formula; space group; system; theory; result
TiNbC; P3m1; (11-20) surface, 4.6 Å film; r2SCAN meta-GGA; work function 3.44 eV
GaNbC2; #186; -; DFT (PBE); calculated electronic band gap 0.37 eV